{"formula": "amorphous SiO2 with 4.1 OH per nm²", "case": "reaction C7H5O2* + H* → PhCOOH at a full inhibitor layer of benzoic acid (bound by PhCOOH + OH* → C7H5O2* + H2O; 3.4 per nm²), 1.45 nm² cell", "xc": "HSE06-D3(BJ)//r2SCAN+rVV10", "remark": "r2SCAN+rVV10 missed its lab check on layers' densities and losses; one patch of a glass that a learned potential made; the slab has a lower form", "reaction energy with products adsorbed [eV]": 0.95, "energy change of reaction, with the gaseous product released from the surface [eV]": 1.83, "desorption energy of the gaseous by-product [eV]": 0.88}
{"formula": "silicon (100)-(2×1) surface in which every dimer carries one NH2 group and one hydrogen atom (NH2 always on the same side of the row)", "case": "reaction Si-H* + Ru(tmm)(CO)3 → Si-Ru(CO)3(tmm·H)* (Ru(tmm)(CO)3 = tricarbonyl(trimethylenemethane)ruthenium), simulation cell cross-section 1.18 nm²", "xc": "optB88-vdW//r2SCAN+rVV10", "remark": "not checked against measurements", "energy change of reaction from isolated reactants to adsorbed products [eV]": -0.62}